DFT results

Crystal, Symmetry, System, Theory, Remark, Full-matrix-element hole mobility [cm2/V·s]
PdO2, P-3m1, carriers: holes, "full matrix elements in PBEsol, on HSE06's bands", -, 36
r-boron nitride, "R3m, #160", carriers: holes, "full matrix elements in PBEsol, on HSE06's bands", not converged, 140
delafossite silver aluminate, "R-3m, #166", carriers: holes, "full matrix elements in PBEsol, on HSE06's bands", not converged, 27
InAlTe2, "P6_3mc, #186", carriers: holes, "full matrix elements in PBEsol, on HSE06's bands", -, 190